Calculated properties

crystal & symmetry & system & theory & remark & ∫(ρ↑ − ρ↓) dV over the atom's Voronoi cell [electrons] \\
\hline
zircon-type HfSiO$_{4}$ & - & complex formed by a missing O atom and H at an interstitial site (V$_{\mathrm{O}}$–H$_{\mathrm{i}}$), charge 0, spin 1/2, about Cs symmetry, nucleus: Si with 1 H at 1.47 Å and 3 O at 1.62 Å, 3.18 Å from the atom with the most spin & r²SCAN on HSE06 geometries & this charge is never the stable one & 0.060 \\
beta-Si$_{3}$N$_{4}$ & - & N interstitial (N$_{\mathrm{i}}$), charge -2, spin 1/2, about C1 symmetry, nucleus: Si with 5 N at 1.76 to 1.86 Å, 1.76 Å from the atom with the most spin & PBEsol on HSE06 geometries & this charge is never the stable one & -0.005 \\
diamond cubic Si & Fd-3m & interstitial Fe next to interstitial H, charge +2, spin 3/2, about Cs symmetry, nucleus: Si with 4 Si at 2.35 to 2.39 Å and 1 Fe at 2.81 Å, 2.81 Å from the atom with the most spin & DD-PBE0 on HSE06 geometries & - & -0.006 \\
3C-SiC & F-43m & O on C's site next to a vacancy of Si, 3C polytype, charge 0, spin 1, about C3v symmetry, nucleus: C with 3 Si at 1.83 Å, with the most spin, mean of 3 alike & r²SCAN on HSE06 geometries & - & 0.532 \\
alpha-quartz SiO$_{2}$ & P3$_{2}$21, No. 154 & complex formed by substitutional N on the O site and H at an interstitial site (N$_{\mathrm{O}}$–H$_{\mathrm{i}}$), charge -1, spin 1/2, about C1 symmetry, nucleus: Si with 4 O at 1.66 to 1.70 Å, 2.29 Å from the atom with the most spin & DD-PBE0 on HSE06 geometries & this charge is never the stable one & 0.282 \\
monoclinic HfO2 & P21/c & N on O's site next to interstitial H, charge -1, spin 1/2, on the O site with 3 Hf at a mean 2.08 Å, about C1 symmetry, nucleus: Hf with 7 O at 2.06 to 2.24 Å, 3.38 Å from the atom with the most spin & DD-PBE0 on HSE06 geometries & this charge is never the stable one & 0.035 \\
InGaZnO4 & P2/m & Si on Ga's site next to interstitial O, Ga and Zn ordered in rows, charge 0, spin 1/2, about C1 symmetry, nucleus: In with 6 O at 2.14 to 2.26 Å, 3.59 Å from the atom with the most spin & HSE06 & this charge is never the stable one & 0.000 \\
A-type La$_{2}$O$_{3}$ & - & substitutional Al on the La site (AlLa), charge +1, spin 1/2, about Cs symmetry, nucleus: La with 7 O at 2.34 to 2.80 Å, 2.8 Å from the atom with the most spin, mean of 2 alike & DD-PBE0 on HSE06 geometries & - & -0.005 \\
Si$_{2}$N$_{2}$O & Cmc2$_{1}$, No. 36 & complex formed by substitutional Al on the Si site and a missing O atom (AlSi–VO), charge 0, spin 1/2, about C1 symmetry, nucleus: Si with 1 O at 1.62 Å and 3 N at 1.72 to 1.74 Å, 3.02 Å from the atom with the most spin & DD-PBE0 on HSE06 geometries & this charge is never the stable one & 0.006 \\